Computed values

[HSE06] monoclinic VMoS3Se (Pm), with the lattice vectors of HfVS3Se: calculated band gap Eg = 0.00 eV